Formula & Space group & Method & Remark & Result \\
\hline
CaZn2TeO6 & #146 & r²SCAN & signs depend on the cell's orientation & linear electrooptic coefficient r33 (electronic only) 0.13 pm/V; linear electrooptic coefficient r13 (electronic only) 0.37 pm/V; linear electrooptic coefficient r51 (electronic only) 0.39 pm/V; linear electrooptic coefficient r11 (electronic only) -0.27 pm/V; linear electrooptic coefficient r22 (electronic only) -0.03 pm/V; linear electrooptic coefficient r41 (electronic only) 0.00 pm/V \\
BaGeB2Se6 & P1 & r²SCAN & signs depend on the cell's orientation & linear electrooptic coefficient r22 (electronic only) 4.60 pm/V; linear electrooptic coefficient r11 (electronic only) 2.24 pm/V; linear electrooptic coefficient r53 (electronic only) -2.62 pm/V; linear electrooptic coefficient r31 (electronic only) -2.39 pm/V; linear electrooptic coefficient r61 (electronic only) -1.75 pm/V; linear electrooptic coefficient r13 (electronic only) 0.95 pm/V \\
Be4Si2O7(OH)2 & Cmc21 & r²SCAN & signs depend on the cell's orientation & linear electrooptic coefficient r33 (electronic only) 0.11 pm/V; linear electrooptic coefficient r23 (electronic only) 0.24 pm/V; linear electrooptic coefficient r13 (electronic only) 0.08 pm/V; linear electrooptic coefficient r42 (electronic only) 0.23 pm/V; linear electrooptic coefficient r51 (electronic only) 0.08 pm/V \\
NbOBr2 & C2 & r2SCAN and r2SCAN+rVV10 & signs depend on the cell's orientation & linear electrooptic coefficient r22 (electronic only) -3.62 pm/V; linear electrooptic coefficient r12 (electronic only) 0.23 pm/V; linear electrooptic coefficient r32 (electronic only) 0.31 pm/V; linear electrooptic coefficient r43 (electronic only) 0.40 pm/V; linear electrooptic coefficient r52 (electronic only) -0.14 pm/V; linear electrooptic coefficient r41 (electronic only) -0.16 pm/V \\
BaSr2Y6O12 & #174 & r²SCAN & signs depend on the cell's orientation & linear electrooptic coefficient r22 (electronic only) 0.05 pm/V; linear electrooptic coefficient r11 (electronic only) -0.04 pm/V \\
ordered Mg0.5Zn0.5S & #8 & r²SCAN & signs depend on the cell's orientation & linear electrooptic coefficient r11 (electronic only) -0.96 pm/V; linear electrooptic coefficient r23 (electronic only) 0.77 pm/V; linear electrooptic coefficient r42 (electronic only) 0.79 pm/V; linear electrooptic coefficient r21 (electronic only) 0.43 pm/V; linear electrooptic coefficient r31 (electronic only) 0.54 pm/V; linear electrooptic coefficient r53 (electronic only) 0.53 pm/V \\
WOCl4 & #79 & r2SCAN and r2SCAN+rVV10 & signs depend on the cell's orientation & linear electrooptic coefficient r33 (electronic only) 1.92 pm/V; linear electrooptic coefficient r13 (electronic only) 1.31 pm/V; linear electrooptic coefficient r51 (electronic only) 1.46 pm/V; linear electrooptic coefficient r41 (electronic only) 0.00 pm/V \\
NbCoSn & F-43m & r²SCAN & signs depend on the cell's orientation & linear electrooptic coefficient r41 (electronic only) -0.98 pm/V \\
Cu2Al2Te3S & C2 & r2SCAN and r2SCAN+rVV10 & signs depend on the cell's orientation & linear electrooptic coefficient r63 (electronic only) -0.98 pm/V; linear electrooptic coefficient r52 (electronic only) -0.97 pm/V; linear electrooptic coefficient r41 (electronic only) -0.97 pm/V; linear electrooptic coefficient r43 (electronic only) -0.79 pm/V; linear electrooptic coefficient r32 (electronic only) -0.78 pm/V; linear electrooptic coefficient r12 (electronic only) 0.25 pm/V \\
LaPO4 & #180 & r²SCAN & signs depend on the cell's orientation & linear electrooptic coefficient r41 (electronic only) 0.00 pm/V \\
ZnTiO3 & Cmc21 & r²SCAN & signs depend on the cell's orientation & linear electrooptic coefficient r42 (electronic only) 0.36 pm/V; linear electrooptic coefficient r51 (electronic only) 0.16 pm/V; linear electrooptic coefficient r33 (electronic only) 1.95 pm/V; linear electrooptic coefficient r23 (electronic only) 0.37 pm/V; linear electrooptic coefficient r13 (electronic only) 0.14 pm/V \\
CuGa5S8 & #111 & r²SCAN & signs depend on the cell's orientation & linear electrooptic coefficient r41 (electronic only) 1.62 pm/V; linear electrooptic coefficient r63 (electronic only) 1.71 pm/V \\
Ba2MgAsP & #36 & r2SCAN and r2SCAN+rVV10 & signs depend on the cell's orientation & linear electrooptic coefficient r33 (electronic only) -1.73 pm/V; linear electrooptic coefficient r23 (electronic only) 0.43 pm/V; linear electrooptic coefficient r42 (electronic only) 0.39 pm/V; linear electrooptic coefficient r13 (electronic only) 0.85 pm/V; linear electrooptic coefficient r51 (electronic only) 0.83 pm/V \\
SnGe2Si & I-42d & r²SCAN & signs depend on the cell's orientation & linear electrooptic coefficient r63 (electronic only) -0.57 pm/V; linear electrooptic coefficient r41 (electronic only) -0.58 pm/V \\
HgGeSe & Pmn21 & r2SCAN and r2SCAN+rVV10 & signs depend on the cell's orientation & linear electrooptic coefficient r33 (electronic only) 1.19 pm/V; linear electrooptic coefficient r13 (electronic only) 0.25 pm/V; linear electrooptic coefficient r23 (electronic only) 0.05 pm/V; linear electrooptic coefficient r42 (electronic only) 0.05 pm/V; linear electrooptic coefficient r51 (electronic only) 0.21 pm/V \\
ZnAlAsSe & #160 & r²SCAN & signs depend on the cell's orientation & linear electrooptic coefficient r33 (electronic only) -2.13 pm/V; linear electrooptic coefficient r22 (electronic only) 1.54 pm/V; linear electrooptic coefficient r51 (electronic only) 1.25 pm/V; linear electrooptic coefficient r13 (electronic only) 1.27 pm/V \\